Calculated properties

clean Pt(111), one impact of a neutral 14.3 eV Xe atom, incident at 45° from the normal, on a line that passes 1.40 Å from Pt at the top and 1.12 Å from Pt at the top, slab at 0 K by RPBE molecular dynamics (remark: not checked against measurements; one trajectory, not a mean) => kinetic energy Ek of Xe after scattering from the surface 7.61 eV, final-to-initial energy ratio of scattered Xe 53.2 %